DFT results

trigonal CsAu$_3$Te$_2$ (space group P-3m1) by r2SCAN (remark: doubtful: it relaxed to a cell whose proportions differ from the given one's by over 8%) -> formation energy per atom -0.46 eV atom⁻¹
MgCd4S2Se3 (space group R3m) by r2SCAN -> formation energy per atom -0.93 eV atom⁻¹
orthorhombic GaAlB$_2$As$_4$ (space group Amm2) by MACE-MPA-0+D3(BJ) (machine-learned potential) -> formation energy per atom 0.00 eV atom⁻¹
orthorhombic Fr$_4$AgBr$_3$ (space group Cmmm) by HSE06 -> formation energy per atom -1.37 eV atom⁻¹
NaCdSb (space group P63/mmc) by HSE06 -> formation energy per atom -0.35 eV atom⁻¹
cubic AgNi (space group Pm-3m) by RPA@PBEsol (remark: doubtful: it includes the strain energy of another functional's geometry) -> formation energy per atom 0.32 eV atom⁻¹
trigonal Ge$_4$SSe$_7$ (space group P3m1) by rVV10 -> formation energy per atom -0.10 eV atom⁻¹
cubic Ni$_6$In$_2$N (space group Fm-3m) by PET-OMat-S (machine-learned potential) -> formation energy per atom -0.12 eV atom⁻¹